Crystal  System  Method  Bader charge on the reacting In atom in the transition state [e]  Bader charge on the reacting C atom in the transition state [e]  Bader charge on the reacting As atom in the transition state [e]  Bader charge on the reacting H atom in the transition state [e]
mixed-dimer (2×4) reconstruction of otherwise bare InP(001)  reaction AsH2C(CH3)3(g) + CH3* → AsHC(CH3)3* + CH4(g) (exchange with a surface group; the molecule's H atom bonds to the surface group's C atom, and the rest of the molecule stays on the surface) at a surface In atom, a neighbouring P bears H, 2.77 nm² cell  r2SCAN+rVV10  0.59  -0.37  0.28  0.12